DFT results

crystal, symmetry, system, method, remark, result
(110) tetragonal platinum(II) oxide surface, -, "terminated by a half layer of O, with Pt beneath", DFT (r2SCAN), -, work function 6.2 eV
YF3, Pnma, "Zr migration by the interstitial mechanism, orthorhombic, charge +2, unpaired electrons: 2", DFT (r2SCAN), "If the spin changes on the way, to 0 unpaired electrons, the barrier in r2SCAN could be as low as 1.15 eV, or lower if opposite spins part; If the spin changes on the way, to 0 unpaired electrons, the barrier in HSE06 could be as low as 1.09 eV, or lower if opposite spins part", migration barrier (along [0 1 0]) 1.36 eV; upper bound on the migration barrier (in all three dimensions) 1.80 eV